Simulation summary

LDA predicts that tetragonal CdN2 (I4/mmm) (remark: without LO-TO splitting) has a highest zone-center phonon of 2299 cm-1.
PBEsol predicts that hcp Ir (P63/mmc) (remark: without LO-TO splitting) has a highest zone-center phonon of 205 cm-1.
SevenNet-l3i5 (machine-learned potential) predicts that orthorhombic KScZr2O6 (Amm2) (remark: without LO-TO splitting) has a highest zone-center phonon of 759 cm-1.
rVV10 predicts that α-PtO2 (P-3m1) (+3.6% (0001) biaxial strain) (remark: without LO-TO splitting) has a highest zone-center phonon of 498 cm-1. Experimentally, unstrained PtO2 (α, P-3m1) has a highest zone-centre phonon of 560 cm⁻¹ (Eg, highest of Raman-active modes only, Raman scattering).
SevenNet-l3i5 (machine-learned potential) gives monoclinic ScYTa2O8 (C2) (remark: without LO-TO splitting) a highest zone-center phonon of 792 cm-1.
PBE predicts that trigonal MgSnN2 (P3m1) ((0001) in-plane biaxial strain of -3%, no out-of-plane cell relaxation) (remark: without LO-TO splitting) has a highest zone-center phonon of 675 cm-1.
PBEsol predicts that tetragonal AgTe2Se (I4/mmm) (remark: without LO-TO splitting) has a highest zone-center phonon of 140 cm-1.
RPBE gives AlBNAs (R3m) (-2.25% biaxial strain in the (0001) plane) (remark: without LO-TO splitting) a highest zone-center phonon of 838 cm-1.
r2SCAN gives δ-YH2 (Fm-3m) (remark: without LO-TO splitting) a highest zone-center phonon of 1133 cm-1.
PBE predicts that cubic ordered Cs0.25K0.75Cl (Pm-3m) ((001) in-plane biaxial strain of +1.6%, no out-of-plane cell relaxation) (remark: without LO-TO splitting) has a highest zone-center phonon of 157 cm-1.
PBE gives Sb2AlNP2 (P3m1) (remark: without LO-TO splitting) a highest zone-center phonon of 457 cm-1.
PET-MAD-S 1.6 (machine-learned potential) gives orthorhombic Li2In3Sn2Pb (Pmmm) (remark: without LO-TO splitting) a highest zone-center phonon of 226 cm-1.
PBEsol gives fluorite-type NiSi2 (remark: without LO-TO splitting) a highest zone-center phonon of 335 cm-1.
PBEsol gives KNbS3 (R3m) (remark: without LO-TO splitting) a highest zone-center phonon of 383 cm-1.
SevenNet-0 (machine-learned potential) predicts that orthorhombic Pb2HfNbO6 (Pmm2) (remark: without LO-TO splitting) has a highest zone-center phonon of 567 cm-1.
PBEsol gives trigonal CdAl2 (P-3m1) (remark: without LO-TO splitting) a highest zone-center phonon of 266 cm-1.